{"formula": "Rh3SbTe", "sg": "Pmc21", "xc": "DFT (r2SCAN)", "field gradient Vzz (Sb) [×10²¹ V/m²]": 20.9, "field gradient's asymmetry (Sb)": 0.08, "quadrupole coupling size (Sb) [MHz]": 275, "highest NQR line (Sb) [MHz]": 82.2, "field gradient Vzz (Te) [×10²¹ V/m²]": -12.0, "field gradient's asymmetry (Te)": 0.69}